DFT results

HgAlSc₂ [No. 225], in the unit cell of Sc₂AlIn; LDA; average DOS within approximately ±0.2 eV of the Fermi level: 0.908 states/eV per atom; Fermi-surface average of vF: 2.474 10⁵ m/s
IrRuMnNb [No. 216]; HSE12s; cell volume per atom: 15.0 Å³/atom